Simulation summary

Compound & Space group & System & Theory & Remark & Reciprocal of the direction-averaged inverse hole effective mass [m0] \\
\hline
ordered MgTe0.5Se0.5 & P4/mmm & 1:1 superlattice & GLLB-SC & - & 0.388 \\
ordered Al0.5In0.25Ga0.25P0.5As0.5 & R3m & 1:1 superlattice & GGA-PBE & - & 0.203 \\
cubic tungsten trioxide & - & - & LAK & doubtful & 1.669 \\
MgCdZn2S4 & P3m1 & 2 + 2 superlattice & LDA & - & 0.524 \\